DFT results

DFT (r2SCAN) predicts that V2PdPt9 [P4/mmm, no. 123] has an electrons per atom (filled shells, V 3d) of 3.7, a band centre from the Fermi level (filled shells, V 3d) of -2.34 eV, an electrons per atom (filled shells, Pd 4d) of 9.2, a band centre from the Fermi level (filled shells, Pd 4d) of -2.66 eV, an electrons per atom (filled shells, Pt 5d) of 8.9 and a band centre from the Fermi level (filled shells, Pt 5d) of -3.74 eV.
r²SCAN+rVV10 gives K5InBr6 [C2/m, no. 12] an electron density of states mass of 0.96 m_e, an effective density of conduction states at 300 K of 2.4e+19 per cm³, a distance to the next conduction band of 0.45 eV, a hole mass of 5.7 m_e, a hole density of states mass of 7.5 m_e and an effective density of valence states at 300 K of 5.2e+20 per cm³.
DFT (r2SCAN) gives PdPt3Zn7 [Cmcm, no. 63] a resistivity times mean free path along worst axis of 19.1 ×10⁻¹⁶ Ω m².
DFT (r2SCAN) predicts that Ca2PtAs2 [C2/m] has an energy of formation of -1.13 eV/atom.
DFT (r2SCAN) gives Hf2VAuN [P4/mmm, no. 123] a unscreened plasma energy of free electrons of 3.31 eV, a lowest plasmon of 13.60 eV, a sunlight absorbed by an opaque piece of 51 %, a daylight through a 10 nm film of 21 %, a width of hyperbolic range of 0.00 eV and a mean interband ε2 from 800 to 2500 nm of 19.
DFT (r2SCAN) gives SrCuIn [C2/m, no. 12] a mean Bader basin volume (Sr) of 21.1 Å³, a mean Bader basin volume (Cu) of 23.1 Å³ and a mean Bader basin volume (In) of 32.5 Å³.
DFT (r2SCAN) gives Ba2IrPd3Sn4 [P-4m2, no. 115] (remark: metallic, and in good metals electrons carry most of the heat) a bulk over shear modulus of 4.08, a longitudinal sound speed of 3.46 km/s, a transverse sound speed of 1.49 km/s, a mean sound speed of 1.68 km/s, a Debye temperature of 173 K and a minimum lattice thermal conductivity of 0.43 W/(m K).
DFT (r2SCAN) gives Nb4Ru5Pt [C2/m, no. 12] a states at Fermi level with spin-orbit coupling of 0.58 per eV per atom and a cohesive energy with spin-orbit coupling of 6.46 eV/atom.
DFT (r2SCAN) predicts that LaCu4Al [Cmmm, no. 65] has a states at the Fermi level per eV per atom of its element (La 5d) of 1.06, a states at the Fermi level per eV per atom of its element (La 4f) of 0.080, a states at the Fermi level per eV per atom of its element (Cu 3d) of 0.12 and a states at the Fermi level per eV per atom of its element (Al 3p) of 0.58.
DFT (r2SCAN) gives TlZnF6 [R-3] a nearest neighbours (Zn–F) of 1.93 Å and a nearest neighbours (Tl–F) of 2.15 Å.
DFT (r2SCAN) predicts that Zr2PdC [Cmcm] has an electrons per atom (filled shells, Zr 4d) of 2.8, a band centre from the Fermi level (filled shells, Zr 4d) of -2.56 eV, an electrons per atom (filled shells, Pd 4d) of 9.3, a band centre from the Fermi level (filled shells, Pd 4d) of -3.28 eV, an electrons per atom (filled shells, C 2p) of 3.3 and a band centre from the Fermi level (filled shells, C 2p) of -3.04 eV.
DFT (r2SCAN) gives B19 TiAu a field gradient Vzz (Ti) of -1.19 ×10²¹ V/m², a field gradient's asymmetry (Ti) of 0.93, a quadrupole coupling size (Ti) of 7.09 MHz and a highest NQR line (Ti) of 1.38 MHz.